Simulation summary

formula & space group & method & formation energy per atom [eV/atom] & measured \\
\hline
Li$_3$Mg$_2$Be$_2$Al$_3$S$_{10}$ & P2$_1$ & r²SCAN & -1.44 & - \\
NaSr$_3$GaSbAsTe$_2$ & P2$_1$/c & r2SCAN+rVV10 & -1.32 & - \\
hexagonal yttrium orthoaluminate & P6$_3$/mmc & r²SCAN & -3.52 & YAlO3 (perovskite, Pnma): formation enthalpy -1813.4 kJ/mol (298 K) \\
trigonal strontium digermanide & - & r2SCAN+rVV10 & -0.59 & - \\
BaBPO5 & P3221 & r²SCAN & -2.90 & - \\
Ta7Nb12N20 & P-6m2 & r²SCAN & -1.27 & - \\
Hf3V11C12 & R-3 & r²SCAN & -0.65 & - \\
KCuTe & P6$_3$/mmc & r²SCAN & -0.71 & - \\
Pd$_3$BiSbTe$_2$ & P3m1 & r2SCAN+rVV10 & -0.34 & - \\
scandium aluminate (ScAlO$_3$) & R3c & HSE & -3.39 & - \\
HfFe2Co3 & P-3m1 & r²SCAN & -0.20 & - \\
Cd3Zn7Al4Se15 & P1 & r2SCANh & -0.89 & - \\
Sc$_3$Mg$_2$B$_4$ & P$\bar{3}$m1 & r²SCAN & -0.60 & - \\
Ba3Nb2O7(O2) & P1 & r²SCAN & -2.91 & - \\
Bi$_2$Mg$_8$O$_{11}$ & Aem2 & r2SCAN+U & -2.61 & - \\
Be$_2$Si$_5$O$_{12}$ & C2 & r²SCAN & -2.99 & - \\